HgPbTe2 [P4/mmm] by DFT-r2SCAN -> mean atomic volume 31.8 Å3/atom
NiY$_{2}$P(110) surface [Amm2], 8.3-Å-thick slab by WC (remark: doubtful: it includes the strain energy of another functional's geometry) -> surface energy 1.22 J m⁻²
Ti$_{6}$CN$_{2}$O$_{3}$(100) surface [C2/m], 19.1-Å-thick slab by r²SCAN+D3(BJ)-ATM -> surface energy 1.77 J m⁻²
AlCu$_{3}$Ag$_{2}$(001) surface [P2/m], 13.1-Å-thick slab by HSE12 -> density of states within about 0.2 eV of the Fermi energy 0.215 states/eV per atom
Rh$_{2}$CsAs$_{2}$(101) surface [I4/mmm], 3.8-Å-thick slab by DFT (LDA) (remark: doubtful) -> density of states within about 0.2 eV of the Fermi energy 1.021 states/eV per atom
Al$_{2}$GaCa$_{2}$(010) surface [C2/m], 8.9-Å-thick slab by r²SCAN+SOC -> density of states within about 0.2 eV of the Fermi energy 0.560 states/eV per atom
NaH3N2C2O3 [P21/m] by DFT-HSE06 -> a 5.018 Å, unit-cell parameter b 6.566 Å, length of lattice vector c 7.277 Å
GaInNAs [Cm] by DFT-r2SCAN -> mean atomic volume 18.9 Å3/atom
AlIn$_{2}$BP$_{4}$ [Amm2], Pb substituting for Al, 1 of 4 replaced by PET-MAD-S 1.6+D3(BJ) (machine-learned potential) -> energy of substitution 2.37 eV
HgNa$_{2}$Br$_{4}$ [Cmmm], neutral Br vacancy (4-fold site), pure-element reservoirs, 28-atom supercell by DFT-r2SCAN -> formation energy E$_{f}$ 2.58 eV
Al$_{3}$NiIr$_{2}$Y$_{3}$ [P-62m] by MACE-MPA-0 (machine-learned potential) -> Voigt–Reuss–Hill shear modulus 39.40 GPa, VRH-averaged elastic modulus E 103.6 GPa, C11 126.9 GPa, C12 60.56 GPa, C13 82.10 GPa, C33 145.0 GPa
Al$_{2}$Ga$_{6}$N$_{5}$P$_{3}$ [Pm], C substituting for P (site 1 of 3), 1 of 6 replaced by PBEsol+D3 (remark: doubtful) -> total spin magnetic moment of the cell 0.047 Bohr magnetons, maximum site-projected spin moment 0.011 Bohr magnetons
Al$_{3}$FeLa$_{3}$Si$_{2}$ [P31m] by DFT-r2SCAN -> a 7.145 Å, length of lattice vector c 4.409 Å
MgCs$_{2}$I$_{4}$ [I4/mmm], neutral Cs vacancy, pure-element reservoirs, 35-atom supercell by DFT-PBEsol -> formation energy E$_{f}$ 4.19 eV
D019 GaFe$_{3}$, As substituting for Ga, 1 of 6 replaced by DFT-r2SCAN -> a 5.175 Å, length of lattice vector c 4.229 Å, ⟨d$_{NN}$⟩ (dopant site, 12-fold coordination) 2.615 Å, ΔV$_{atom}$/V$_{atom}$ 0.568 %
La5Pd2Ga [Fmmm], neutral Pd interstitial, 32-atom cell by DFT-r2SCAN -> largest atomic shift in the host crystal 1.014 Å
Al$_{4}$NPAs$_{2}$ [Pmm2], neutral As vacancy, 32 atoms per supercell by DFT-r2SCAN -> mean outward NN displacement Δr around the defect -0.210 Å, largest atomic shift in the host crystal 0.373 Å
Pd$_{8}$Mg$_{6}$SbAs [P2/m] by DFT-r2SCAN -> density of states within about 0.4 eV of the Fermi energy 0.316 states/eV per atom, Mg$_{3}$Pd$_{4}$Sb–Mg$_{3}$Pd$_{4}$As mixing energy (R-3m endmembers as reference) 1.765 meV/atom
Mo$_{4}$WNb$_{2}$ [R3m], vanadium substituting for Mo (next to 4 Mo and 4 Nb), 1 of 16 replaced by r²SCAN+rVV10 -> density of states within about 0.4 eV of the Fermi energy 0.515 states/eV per atom
Zn$_{2}$Ca$_{2}$SiGe [P-6m2] by r²SCAN+D3(BJ) -> E$_{f}$ -0.59 eV/atom
Bi5SbS4Te5 [Cm], sheet, 1 layer by rVV10 -> calculated E$_{g}$ 0.98 eV
niobium monoxide [Pm-3m] by OFR2 -> density of states within about 0.4 eV of the Fermi energy 0.392 states/eV per atom
InPd$_{2}$Np$_{2}$ [P4/mbm] by DFT-PBEsol (remark: not the ground state) -> a 7.502 Å, length of lattice vector c 3.776 Å, density ρ 12.53 g cm⁻³, average nearest-neighbor distance 2.835 Å, smallest interatomic separation 2.799 Å
Ga$_{4}$In$_{2}$P$_{5}$Sb [Cm], neutral Ga vacancy (site 4 of 4), pure-element reservoirs, 36-atom supercell by DFT-r2SCAN (remark: doubtful: it includes the strain energy of another functional's geometry) -> formation energy E$_{f}$ 4.28 eV